Calculations on HfZr2TiN4 [C2] with PW91 (remark: doubtful: it includes the strain energy of another functional's geometry) yield an energy relative to the Pmm2 order with 62% unlike pairs of -7.142 meV/atom.